Computed values

Experimentally, PdSi (B31, Pnma) has a band gap of 0 eV (a metal, no gap). Calculations on palladium monosilicide (PdSi) (space group Pm-3m, #221) with HSE06 yield a calculated VBM–CBM gap of 0.00 eV.
Calculations on GaGe (space group P4/nmm, #129) (on the lattice of SnGe) with optB88-vdW (remark: doubtful) yield an electronic density of states near the Fermi level (within about 0.2 eV) of 0.459 states/eV per atom and an average electron speed at the Fermi level of 9.144 10⁵ m/s.
Calculations on YGa2AlN4 (space group Pmm2, #25) with r2SCAN (remark: without LO-TO splitting) yield a top zone-centre optical mode of 751 cm^-1.
With HSE06+D3(BJ), we obtain for HfSn2S6 (space group R-3) a lowest optical phonon frequency at Γ (imaginary shown as negative) of 37.20 cm^-1.
Calculations on SnCl3 (space group C2/m, #12) (at 6 GPa) with PBEsol+D3 (remark: doubtful: the cells may differ in a second way, such as a distortion that only some of them made, so their differences needn't come from the stated change) yield a lowest optical phonon frequency at Γ (imaginary shown as negative) of -45.28 cm^-1.
With r2SCAN+SOC, we obtain for ordered GaP0.5Sb0.5 (space group R3m, #160) (+2.4% uniaxial strain along [0001], other dimensions held) a calculated VBM–CBM gap of 0.00 eV.
Calculations on Tl3RbS2 (space group P-4m2, #115) (at 0.5 GPa) with PET-OMat-S (machine-learned potential) (remark: without LO-TO splitting) yield a top zone-centre optical mode of 164 cm^-1.
Calculations on MnFe2Ni3 (space group P2/m) with TASK yield a net magnetic moment μ of 1.89 μB per atom.
With vdW-DF-cx, we obtain for WC-type molybdenum phosphide an electronic density of states near the Fermi level (within about 0.4 eV) of 0.416 states/eV per atom.
With HSE06+BSE, we obtain for CsLiGeF6 (space group P312, #149) a ground-state direct-exciton binding energy of 2.993 eV, a photon energy of the first optically allowed exciton resonance of 6.474 eV and a n at 589 nm including e–h interaction of 1.473.
With PBEsol, we obtain for Ag2LuGaSe4 (space group I-4, #82) a lowest optical phonon frequency at Γ (imaginary shown as negative) of 18.81 cm^-1.
Calculations on LiScSn2O6 (space group R3, #146) (+2.4% uniaxial strain along [0001], other dimensions held) with PBEsol (remark: without LO-TO splitting) yield a top zone-centre optical mode of 652 cm^-1.
Calculations on LiBaAs (space group P63/mmc, #194) with PBEsol yield a lowest optical phonon frequency at Γ (imaginary shown as negative) of 61.95 cm^-1.
With HSE06, we obtain for LaY3Pd4O10 (space group Pm, #6) (+1.2% biaxial strain in the (001) plane) a calculated direct gap Eg,dir of 2.900 eV.
Calculations on Lu6TaO12 (space group R-3, #148) with HSE03 yield a mean atomic volume of 12.9 A^3/atom.
With r2SCAN, we obtain for Zr2GaN (space group R-3m, #166) an in-plane ρλ product of 16.71 10⁻¹⁶ Ω m² and a product of resistivity and electron mean free path along the c direction of 16.20 10⁻¹⁶ Ω m².
Calculations on CaAgTeCl (space group R-3m) with LDA yield a C13 of 46.27 GPa, a C33 of 80.19 GPa, a C44 of 14.59 GPa and an isotropic Poisson ratio (VRH) of 0.388.
As measured, InNbO4 (wolframite, P2/c) has a bulk modulus of 179 GPa. With PBEsol, we obtain for indium niobate (InNbO4) (space group F-43m, #216) a bulk modulus of 75 GPa.
Calculations on ordered Hg0.25Zn0.75S0.75Te0.25 (space group R3m, #160) with Stillinger-Weber (force field) yield a mean atomic volume of 23.0 A^3/atom.
With evGW0@r2SCAN, we obtain for CaGe3S4 (space group Pm, #6) (+2.4% biaxial strain in the (010) plane) a calculated direct gap Eg,dir of 1.195 eV.
With HSE06, we obtain for TlAlS2 (space group I-4m2, #119) (on the lattice of KAlS2) a calculated direct gap Eg,dir of 3.024 eV.
Calculations on Ni3PdAg (space group C2/c, #15) with EAM (force field) yield a mean atomic volume of 13.4 A^3/atom.
Calculations on inverse spinel magnesium orthotitanate (space group Imma, #74) with r2SCAN+D3(BJ)-ATM yield a calculated direct gap Eg,dir of 3.171 eV.
With HSE06, we obtain for Mo2RhCo (space group Pmmm, #47) an electronic density of states near the Fermi level (within about 0.2 eV) of 0.402 states/eV per atom and an average electron speed at the Fermi level of 6.979 10⁵ m/s.